{"compound": "Bi₄Ta₆Nb₁₂O₁₃", "space_group": "P4/mmm", "system": "temperature: 1600", "method": "PET-OMat, by classical dynamics", "average coefficient of linear thermal expansion between 300 K and 1600 K from MD simulations using a universal machine-learning potential [ppm/°C]": 9.1}